non-crystalline Ga$_2$O$_3$, Ga atom (bonded to 4 O; 2.31 Å from the defect) at an O vacancy with one H 2.1 Å away (charge -1; as H on metal; the missing O was bonded to 3 Ga; the metals nearest to the vacant site are Ga at 1.4 Å, Ga at 1.6 Å, Ga at 2.2 Å, Ga at 3.2 Å and Ga at 3.6 Å) by DFT-r2SCAN (remark: not checked against measurements; a learned potential made the glass; metals trap two of the electrons; without the cell's charged background, about 0.2 eV higher per unit of positive charge; with the core hole its sign may differ) → initial-state chemical shift of the Ga 1s binding energy from its mean in the defect-free film 0.10 eV, Ga 1s binding energy shift without final-state effects, relative to the same atom in the absence of the defect -0.02 eV
In-Ga-O in the amorphous phase (In:Ga at. ratio 1:5), Ga atom (bonded to 4 O; 3.68 Å from the defect) at an O vacancy holding one H (charge -1; as H on metal; the missing O was bonded to 1 In and 2 Ga; nearest metals Ga at 1.6 Å, Ga at 2.0 Å, In at 2.2 Å, Ga at 3.3 Å and Ga at 3.3 Å) by DFT-r2SCAN (remark: not checked against measurements; a learned potential made the glass; metals trap two of the electrons, and in HSE06 such forms are almost never as stable as charge +1; without the cell's charged background, about 0.2 eV higher per unit of positive charge; with the core hole its sign may differ) → initial-state chemical shift of the Ga 1s binding energy from its mean in the defect-free film 0.01 eV, Ga 1s binding energy shift without final-state effects, relative to the same atom in the absence of the defect -0.19 eV
Ga-Zn-O in the amorphous phase (Ga:Zn at. ratio 2:1), Ga atom (bonded to 4 O; 3.54 Å from the defect) at an O vacancy holding one H (charge +1; as H on metal; the missing O was bonded to 2 Ga and 2 Zn; nearest metals Ga at 2.2 Å, Zn at 2.4 Å, Ga at 2.4 Å, Zn at 2.6 Å and Ga at 3.5 Å) by DFT-r2SCAN (remark: not checked against measurements; a learned potential made the glass; without the cell's charged background, about 0.2 eV higher per unit of positive charge; with the core hole its sign may differ) → initial-state chemical shift of the Ga 1s binding energy from its mean in the defect-free film 0.09 eV, Ga 1s binding energy shift without final-state effects, relative to the same atom in the absence of the defect 0.07 eV